Computed values

Calculations on osmium impurity atoms dissolved in Ru₂Al₃ [I4/mmm] (rich limits set by the pure elements or spontaneous vacancies, ignoring other compounds) with PBEsol on r2SCAN geometries (remark: the same calculation in r2SCAN missed its lab check; this route is in doubt) yield a Ru-rich equilibrium activation enthalpy of diffusion via V_Ru, with its most stable site as the zero of energy of 5.48 eV, an activation energy for Al-vacancy-mediated diffusion at equilibrium under Ru-rich conditions, referenced to the most stable site of 3.33 eV, an activation energy for Ru-vacancy-mediated diffusion at equilibrium under Al-rich conditions, referenced to the most stable site of 3.80 eV and an Al-rich equilibrium activation enthalpy of diffusion via V_Al, with its most stable site as the zero of energy of 7.24 eV.